Computed values

When the etch step (*Si)3Si(OH) + HF(g) → (*Si)2SiF(OH) + *SiH (HF breaking the Si-Si back bond) on Si(111):OH (one OH bound to each first-layer Si) (1.15 nm² cell) is calculated with transition-state theory on RPBE//r2SCAN+rVV10 (remark: r2SCAN+rVV10 missed its lab check on barriers), the common logarithm of the rate in s⁻¹ per empty site for crossing the barrier from the gas at 1 Torr and 250 °C is -10.8, the common logarithm of the rate in s⁻¹ per empty site for crossing the barrier from the gas at 1 Torr and 600 °C is -5.4, the log10 of the rate constant in s⁻¹ for passage from the adsorbed state through the TS at 25 °C is -16.4, the log10 of the rate constant in s⁻¹ for passage from the adsorbed state through the TS at 250 °C is -3.8 and the log10 of the rate constant in s⁻¹ for passage from the adsorbed state through the TS at 600 °C is 3.0.

We ran transition-state theory on RPBE//r2SCAN+rVV10 on the reaction O-AlH2(NEtMe2)* + H2O → O-AlH(OH)(NEtMe2)* + H2 (co-reactant's ligand exchange; following O-H* + AlH3(NEtMe2) → O-AlH2(NEtMe2)* + H2; the grafted Al is bonded to one O of the surface) on (101) surface of α-cristobalite SiO₂ with 4.9 Q³ silanols per nm² (1.63 nm² cell) (remark: r2SCAN+rVV10 missed its lab check on barriers) and found that its log_10 r for barrier crossing from the gas phase (r in s⁻¹ per unoccupied site, p = 1 Torr, T = 100 °C) is -4.0, its log_10 r for barrier crossing from the gas phase (r in s⁻¹ per unoccupied site, p = 1 Torr, T = 200 °C) is -2.9, its log_10 r for barrier crossing from the gas phase (r in s⁻¹ per unoccupied site, p = 1 Torr, T = 300 °C) is -2.1, its log_10 r for barrier crossing from the gas phase (r in s⁻¹ per unoccupied site, p = 1 Torr, T = 400 °C) is -1.6, its lg(k/s⁻¹) for passage over the barrier from the adsorbed state at 100 °C is 2.3 and its lg(k/s⁻¹) for passage over the barrier from the adsorbed state at 200 °C is 4.3.

We ran transition-state theory on HSE06-D3(BJ)//r2SCAN+rVV10 on the reaction SnH4(g) + H* → SnH3* + H2(g) (exchange with a surface group; the two bonds swap partners) at a surface Ge atom on Ge(001) surface with a 2×1 surface unit cell and H termination (2.56 nm² cell) (remark: not checked against measurements) and found that its lg(r/s⁻¹) per free surface site, gas → TS, 1 Torr, 300 °C is -9.5, its lg(r/s⁻¹) per free surface site, gas → TS, 1 Torr, 400 °C is -7.6, its lg(r/s⁻¹) per free surface site, gas → TS, 1 Torr, 500 °C is -6.2, its common logarithm of the rate constant in s⁻¹ for the adsorbed reactant to cross the barrier at 300 °C is -2.9, its common logarithm of the rate constant in s⁻¹ for the adsorbed reactant to cross the barrier at 400 °C is -0.7 and its common logarithm of the rate constant in s⁻¹ for the adsorbed reactant to cross the barrier at 500 °C is 1.0.

We ran transition-state theory on r2SCAN+rVV10 on the etch step (*C)3Si• + BCl3(g) → (*C)3SiCl + BCl2(g) (the dangling bond taking Cl from BCl3) on H-terminated 4H-SiC(0001) (one H per surface Si atom) (0.98 nm² cell) (remark: this method missed its lab check on barriers; on the hexagonally stacked one of this polytype's two terraces; semilocal DFT tends to lower or remove radicals' barriers) and found that its common logarithm of the rate in s⁻¹ per empty site for crossing the barrier from the gas at 1 Torr and 25 °C is -3.1, its common logarithm of the rate in s⁻¹ per empty site for crossing the barrier from the gas at 1 Torr and 250 °C is -0.9, its common logarithm of the rate in s⁻¹ per empty site for crossing the barrier from the gas at 1 Torr and 600 °C is 0.5, its log10 of the rate constant in s⁻¹ for passage from the adsorbed state through the TS at 25 °C is 3.3, its log10 of the rate constant in s⁻¹ for passage from the adsorbed state through the TS at 250 °C is 7.2 and its log10 of the rate constant in s⁻¹ for passage from the adsorbed state through the TS at 600 °C is 9.2.

When the reaction O-WCl4* + H2O → O-WCl3(OH)* + HCl (co-reactant's ligand exchange; following O-H* + WCl5 → O-WCl4* + HCl; the grafted W is bonded to one O of the surface) on α-phase Al₂O₃(0001) surface after hydroxylation, with an areal density of bridging OH of 15.3 nm⁻² (1.37 nm² cell) is calculated with transition-state theory on RPBE//r2SCAN+rVV10 (remark: r2SCAN+rVV10 missed its lab check on barriers), the lg(r/s⁻¹) per free surface site, gas → TS, 1 Torr, 100 °C is -4.4, the lg(r/s⁻¹) per free surface site, gas → TS, 1 Torr, 200 °C is -3.1, the lg(r/s⁻¹) per free surface site, gas → TS, 1 Torr, 300 °C is -2.2, the lg(r/s⁻¹) per free surface site, gas → TS, 1 Torr, 400 °C is -1.6, the common logarithm of the rate constant in s⁻¹ for the adsorbed reactant to cross the barrier at 100 °C is 3.8 and the common logarithm of the rate constant in s⁻¹ for the adsorbed reactant to cross the barrier at 200 °C is 5.6.